DFT results

Interstitial H next to interstitial H in MgO (Fm-3m) (charge -1, spin 1/2, about D2h symmetry, nucleus: Mg with 2 H at 1.76 Å and 4 O at 2.03 to 2.14 Å, 1.76 Å from the atom with the most spin, mean of 2 alike) was studied in DD-PBE0 on HSE06 geometries (remark: this charge is never the stable one; the isotropic part lacks core polarization), where its ²⁵Mg Fermi contact term a_iso equals 7.53 MHz and its magnesium-25 anisotropic HFCC b defined by A∥ = a_iso + 2b equals -0.58 MHz.